DFT results

boron-doped Al₀.₇₅Sc₀.₂₅N, hexagonal BN-like polymorph with planarity enforced, 12.5% cation-site doping, stress-free, one quasi-random Al30Sc12B6N48 cell; r²SCAN+rVV10 (remark: not checked against measurements); total energy relative to the wurtzite structure 189.7 meV per formula unit
sphalerite-structure AlN:(Li,V) with 4.17 at.% Li and 4.17 at.% V relative to all cations, stress-free, one quasi-random Al44Li2V2N48 cell; r²SCAN+rVV10 (remark: not checked against measurements; a structure has almost no gap, so the k-mesh may be too coarse); total energy relative to the wurtzite structure 78.9 meV per formula unit
zb-Al₀.₆₇Sc₀.₃₃N with 18.8% of the cations replaced by Ca and 6.25% of the N sites left vacant for charge compensation, stress-free, one quasi-random Al23Sc16Ca9N45 cell; HSE06 on r²SCAN+rVV10 geometries (remark: not checked against measurements); total energy relative to the wurtzite structure 167.9 meV per formula unit
sphalerite-structure AlN:(B,Y) with 16.7 at.% B and 16.7 at.% Y relative to all cations, stress-free, one quasi-random Al32B8Y8N48 cell; HSE06 on r²SCAN+rVV10 geometries (remark: not checked against measurements); total energy relative to the wurtzite structure 68.8 meV per formula unit
Mg-alloyed ZnO in the layered hexagonal phase (layers held flat, 50% Mg on cation sites, ordered in full columns along c), stress-free, Zn24Mg24O48 cell; DFT-PBEsol (remark: not checked against measurements); total energy relative to the wurtzite structure 19.1 meV per formula unit
layered hexagonal (held flat) GaN with compensating vacancies on 2.08% of the cation sites and compensating vacancies on 2.08% of the N sites, stress-free, Ga47N47 cell; DFT-PBEsol (remark: not checked against measurements); total energy relative to the wurtzite structure 398.7 meV per formula unit
hexagonal AlN (layered, basal planes fixed flat) with site occupancies of 4.17% Mg (cation) and 4.17% O (anion), stress-free, one quasi-random Al46Mg2N46O2 cell; DFT-r2SCAN (remark: not checked against measurements); total energy relative to the wurtzite structure 203.8 meV per formula unit
layered hexagonal (held flat) AlN, stress-free; r²SCAN+rVV10 (remark: not checked against measurements); total energy relative to the wurtzite structure 217.4 meV per formula unit
zincblende Zn₀.₆₇Mg₀.₃₃O with 4.17% Y and 2.08% charge-compensating vacancies on the cation sublattice, stress-free, one quasi-random Zn29Mg16Y2O48 cell; HSE06 on r²SCAN+rVV10 geometries (remark: not checked against measurements); total energy relative to the wurtzite structure 50.2 meV per formula unit
zincblende Al₀.₇₅Sc₀.₂₅N with 18.8% Hf and 6.25% charge-compensating vacancies on the cation sublattice, stress-free, one quasi-random Al24Sc12Hf9N48 cell; r²SCAN+rVV10 (remark: not checked against measurements); total energy relative to the wurtzite structure 154.3 meV per formula unit
scandium-doped zinc blende GaN, 29.2 at.% on the cation sublattice, stress-free, one quasi-random Ga34Sc14N48 cell; DFT-PBEsol (remark: not checked against measurements); total energy relative to the wurtzite structure 50.7 meV per formula unit
NaCl-type Al₀.₈₃Sc₀.₁₇N with In substituting 4.17% of the cations, stress-free, one quasi-random Al38Sc8In2N48 cell; r²SCAN+rVV10 (remark: this method missed its lab check); total energy relative to the wurtzite structure 253.0 meV per formula unit
sphalerite-structure AlN:(Zn,Si) with 25 at.% Zn and 25 at.% Si relative to all cations, stress-free, one quasi-random Al24Zn12Si12N48 cell; DFT (LDA) (remark: not checked against measurements); total energy relative to the wurtzite structure 7.5 meV per formula unit
sphalerite-structure GaN:(Mg,Nb) with 8.33 at.% Mg and 4.17 at.% Nb relative to all cations, stress-free, one quasi-random Ga42Mg4Nb2N48 cell; DFT-PBEsol (remark: not checked against measurements); total energy relative to the wurtzite structure 50.5 meV per formula unit
rock salt Ga0.75Sc0.25N with Gd on 4.17% of the cation sites, stress-free, one quasi-random Ga34Sc12Gd2N48 cell; r²SCAN+rVV10 (remark: this method missed its lab check); total energy relative to the wurtzite structure 459.2 meV per formula unit
gadolinium-doped Ga₀.₇₅Sc₀.₂₅N, hexagonal BN-like polymorph with planarity enforced, 16.7% cation-site doping, stress-free, one quasi-random Ga28Sc12Gd8N48 cell; DFT-PBEsol (remark: not checked against measurements); total energy relative to the wurtzite structure 158.0 meV per formula unit
Ca+Hf co-substituted rocksalt GaN (cation-site fractions: 25% Ca, 25% Hf), stress-free, one quasi-random Ga24Ca12Hf12N48 cell; HSE06 on r²SCAN+rVV10 geometries (remark: the same calculation in r2SCAN+rVV10 missed its lab check); total energy relative to the wurtzite structure 175.4 meV per formula unit
layered hexagonal (held flat) Al0.75Sc0.25N with Zn on 8.33% of the cation sites and O on 8.33% of the anion sites, stress-free, one quasi-random Al32Sc12Zn4N44O4 cell; HSE06 on r²SCAN+rVV10 geometries (remark: not checked against measurements); total energy relative to the wurtzite structure 131.6 meV per formula unit
indium-doped zinc blende AlN, 50 at.% on the cation sublattice, stress-free, one quasi-random Al24In24N48 cell; DFT (LDA) (remark: not checked against measurements); total energy relative to the wurtzite structure 11.0 meV per formula unit
Be+Hf co-substituted rocksalt AlN (cation-site fractions: 4.17% Be, 4.17% Hf), stress-free, one quasi-random Al44Be2Hf2N48 cell; DFT (LDA) (remark: the same calculation in r2SCAN+rVV10 missed its lab check); total energy relative to the wurtzite structure 195.4 meV per formula unit
erbium-doped GaN, hexagonal BN-like polymorph with planarity enforced, 25% cation-site doping, stress-free, one quasi-random Ga36Er12N48 cell; DFT-PBEsol (remark: not checked against measurements); total energy relative to the wurtzite structure 284.1 meV per formula unit
layered hexagonal GaN co-doped with 25 cat% Mg and 25 cat% Hf, held flat, stress-free, one quasi-random Ga24Mg12Hf12N48 cell; DFT (LDA) (remark: not checked against measurements); total energy relative to the wurtzite structure 100.6 meV per formula unit
h-BN-like bulk AlN (layers kept flat) with 41.7 cat.% Sc overall and alternating Sc-containing and Sc-free basal planes, stress-free, Al28Sc20N48 cell; DFT-PBEsol (remark: not checked against measurements); total energy relative to the wurtzite structure 42.1 meV per formula unit
NaCl-type AlN with Sc substituting 16.7% of the cations, stress-free, one quasi-random Al40Sc8N48 cell; DFT-PBEsol (remark: the same calculation in r2SCAN+rVV10 missed its lab check); total energy relative to the wurtzite structure 134.8 meV per formula unit